Computed values

vdW-DF2 run on HfBr4/Ru(0001), clean surface, intact molecule, surface coverage 0.99 nm^-2 (remark: the same calculation in r2SCAN+rVV10 missed its lab check) finished: adsorption energy (negative if bound) = -1.64 eV
RPBE-D3//r²SCAN+rVV10 run on SiH3(NMe2) adsorbed on fluorinated anatase TiO2(101), with 5.2 terminal F and 5.2 bridging F per nm², intact molecule, surface coverage 0.86 nm^-2 (remark: not checked against measurements; the gap nearly closes, so it's sensitive to the cell and method) finished: adsorption energy (negative if bound) = -0.65 eV
ωB97M-V//r²SCAN+rVV10 run on TiBr4 on α-quartz SiO2(0001) with 9.7 geminal silanols per nm², intact molecule, surface coverage 0.70 nm^-2 (remark: the same calculation in r2SCAN+rVV10 missed its lab check) finished: adsorption energy (negative if bound) = -0.72 eV
r²SCAN+rVV10//rev-vdW-DF2 run on AlH3(N(CH3)3) adsorbed on Al-terminated Al3Ti(110) (remark: the same calculation in rev-vdW-DF2 missed its lab check) finished: adsorption energy (negative if bound) = -1.67 eV, formation energy (against Al(s), CH4(g), NH3(g) and H2(g)) = 1.26 eV
RPBE-D3//r²SCAN+rVV10 run on SiMe4 adsorbed on β-Si3N4(0001) with 6.0 NH2 and 6.0 NH per nm², intact molecule, surface coverage 0.67 nm^-2 (remark: not checked against measurements) finished: adsorption energy (negative if bound) = -0.46 eV
vdW-DF2 run on HCl adsorbed on bare W-terminated WC(0001), intact molecule, surface coverage 1.14 nm^-2 (remark: the same calculation in r2SCAN+rVV10 missed its lab check; at best metastable, as a reacted form is lower in r2SCAN+rVV10) finished: adsorption energy (negative if bound) = -0.19 eV
HSE06-D3//r²SCAN+rVV10 run on WF6 adsorbed on Ge(100)-(2×1), with one OH and one H on each dimer, and every OH on the same side of the row, coverage 0.78 per nm², intact (remark: not checked against measurements) finished: adsorption energy (negative if bound) = -0.81 eV
rev-vdW-DF2 run on CF3COOH adsorbed on W(110)-(2×1)-O with 0.5 ML O in threefold hollows, intact molecule, surface coverage 0.88 nm^-2 (remark: not checked against measurements) finished: adsorption energy (negative if bound) = -1.20 eV
rev-vdW-DF2//r²SCAN+rVV10 run on SiCl4 adsorbed on an amorphous HfO2 surface carrying 6.7 F per nm², intact molecule, surface coverage 0.84 nm^-2 (remark: not checked against measurements; one small patch, and a learned potential made the glass; the surface is metastable, as it has a lower form; at best metastable, as a reacted form is lower in r2SCAN+rVV10) finished: adsorption energy (negative if bound) = -0.60 eV
RPBE//rev-vdW-DF2 run on atomic Cl adsorbed on Si-terminated C54-TiSi2(111) precovered with 4.4 CH3CH(CH3)O per nm², in-plane cell area 1.36 nm² (remark: the same calculation in rev-vdW-DF2 missed its lab check on clean surfaces; the surface itself rearranges; the layer has a lower arrangement that the search missed; the search may have missed a lower arrangement of the layer) finished: adsorption energy (negative if bound) = -2.55 eV, change in adsorption energy from the clean surface (positive if weaker) = 0.32 eV
r²SCAN+rVV10 run on tetramethylethylenediamine adsorbed on hydroxylated α-Al2O3(0001), with 15.3 bridging OH per nm², intact molecule, surface coverage 0.73 nm^-2 (remark: not checked against measurements) finished: adsorption energy (negative if bound) = -1.18 eV
RPBE-D3//r²SCAN+rVV10 run on clean InP(110) with adsorbed ZrCl4, intact molecule, surface coverage 0.68 nm^-2 (remark: the same calculation in r2SCAN+rVV10 missed its lab check) finished: adsorption energy (negative if bound) = -1.20 eV
ωB97M-V//r²SCAN+rVV10 run on N2O adsorbed on hydroxylated bixbyite Y2O3(111), with 3.1 bridging OH per nm², coverage 0.52 per nm², intact (remark: not checked against measurements) finished: adsorption energy (negative if bound) = -0.38 eV
RPBE//rev-vdW-DF2 run on Hacac adsorbed on Ni/Si-terminated NiSi(111), Hacac: acetylacetone (enol) (remark: the same calculation in rev-vdW-DF2 missed its lab check) finished: adsorption energy (negative if bound) = -0.02 eV, formation energy (against CH4(g), H2O(g) and H2(g)) = 6.09 eV
r²SCAN+rVV10 run on Cl adatom on clean m-ZrO2(001), 0.93 adsorbates per nm² (remark: not checked against measurements; the surface is metastable, as it has a lower form; a bond of the surface opens) finished: adsorption energy (negative if bound) = -2.29 eV, adsorption energy (against half a free Cl2 molecule) = -0.98 eV
rev-vdW-DF2//r²SCAN+rVV10 run on atomic O adsorbed on bare rutile GeO2(110), 0.93 adsorbates per nm² (remark: not checked against measurements; depends on the slab's thickness) finished: adsorption energy (negative if bound) = -2.14 eV, adsorption energy (against half a free O2 molecule) = 0.94 eV
vdW-DF2 run on atomic O adsorbed on clean Ag(111), 0.87 adsorbates per nm² (remark: the same calculation in r2SCAN+rVV10 missed its lab check) finished: adsorption energy (negative if bound) = -3.40 eV, adsorption energy (against half a free O2 molecule) = -0.70 eV
rev-vdW-DF2 run on SiH3(NiPr2)/Ir(111), clean surface, intact molecule, surface coverage 0.98 nm^-2 (remark: the same calculation in r2SCAN+rVV10 missed its lab check; at best metastable, as a reacted form is lower in r2SCAN+rVV10) finished: adsorption energy (negative if bound) = -0.73 eV
rev-vdW-DF2//r²SCAN+rVV10 run on EtNH2 adsorbed on Si(100)-(2×1), with one OH and one H on each dimer, and every OH on the same side of the row, intact molecule, surface coverage 0.85 nm^-2 (remark: not checked against measurements) finished: adsorption energy (negative if bound) = -0.83 eV
r²SCAN+rVV10 run on H2O adsorbed on GaAs(100)-(2×2), ending in As-S pairs, intact molecule, surface coverage 0.78 nm^-2 (remark: not checked against measurements) finished: adsorption energy (negative if bound) = -0.45 eV
HSE06-D3//r²SCAN+rVV10 run on Si0.5Ge0.5(100)-(2×1) with Cl-capped dimers (one Cl per dimer atom) and adsorbed B2H6, intact molecule, surface coverage 0.82 nm^-2 (remark: not checked against measurements; one random arrangement of the alloy) finished: adsorption energy (negative if bound) = -0.21 eV
rev-vdW-DF2//r²SCAN+rVV10 run on aniline adsorbed on amorphous InGaZnO4 with 6.9 OH per nm², coverage 0.86 per nm², intact (remark: not checked against measurements; one small patch, and a learned potential made the glass; the surface is metastable, as it has a lower form) finished: adsorption energy (negative if bound) = -0.99 eV
rev-vdW-DF2 run on Al(N(CH3)2)2(iPr-amd) adsorbed on Al/Ni-terminated NiAl(110), iPr-amd: N,N'-diisopropylacetamidinate (remark: this method missed its lab check) finished: adsorption energy (negative if bound) = -1.99 eV, formation energy (against Al(s), CH4(g), NH3(g) and H2(g)) = 6.78 eV
r²SCAN+rVV10//rev-vdW-DF2 run on Mo(PhEt)2 adsorbed on Mo(110) precovered with 9.1 NH per nm², 1.75 nm² cell, PhEt: ethylbenzene (remark: the same calculation in rev-vdW-DF2 missed its lab check on clean surfaces; the program warned about an electronic state) finished: adsorption energy (negative if bound) = -1.06 eV